Computed values

According to r2SCAN meta-GGA, PbHgEu (space group P6_3mc) has a maximum atomic magnetic moment μ_max of 6.92 μB, a J_s of 0.00 T, a magnitude of the spin polarisation of the Fermi-level density of states of 0.0 % and a magnetic energy difference ΔE = E_other − E_FM (lowest-energy other order) of -1 meV per magnetic atom.
According to DFT (PBE), Ga2Rh3V (space group P-3m1) has a maximum atomic magnetic moment μ_max of 1.17 μB, a J_s of 0.23 T, a magnitude of the spin polarisation of the Fermi-level density of states of 68 % and a magnetic energy difference ΔE = E_other − E_FM (lowest-energy other order) of 15.1 meV per magnetic atom.
At the r2SCAN+U level, VDy2O5 (space group P2_1/c) (remark: 4f moments left out) shows a maximum atomic magnetic moment μ_max of 0.71 μB, a J_s of 0.00 T and a magnetic energy difference ΔE = E_other − E_FM (lowest-energy other order) of -2 meV per magnetic atom.
According to r2SCAN+rVV10, Ni2Cs3I7 (space group Pmm2) has a maximum atomic magnetic moment μ_max of 1.43 μB, a J_s of 0.00 T and a magnetic energy difference ΔE = E_other − E_FM (lowest-energy other order) of -10 meV per magnetic atom.
According to r2SCAN meta-GGA, NpSc2Se6 (space group Cmcm) has a maximum atomic magnetic moment μ_max of 3.28 μB and a magnitude of the spin polarisation of the Fermi-level density of states of 78 %.
At the r2SCAN+U+rVV10 level, BaMn2O4 (space group Ama2) shows a maximum atomic magnetic moment μ_max of 3.22 μB, a J_s of 0.00 T and a magnetic energy difference ΔE = E_other − E_FM (lowest-energy other order) of -40 meV per magnetic atom.
At the r2SCAN+U level, MnMo2O7 (space group R-3) shows a maximum atomic magnetic moment μ_max of 4.19 μB, a J_s of 0.00 T and a magnetic energy difference ΔE = E_other − E_FM (lowest-energy other order) of -3 meV per magnetic atom.
At the r2SCAN meta-GGA level, CoScGe (space group Pnma) shows a maximum atomic magnetic moment μ_max of 0.98 μB, a J_s of 0.00 T, a magnitude of the spin polarisation of the Fermi-level density of states of 0.0 % and a magnetic energy difference ΔE = E_other − E_FM (lowest-energy other order) of -38 meV per magnetic atom.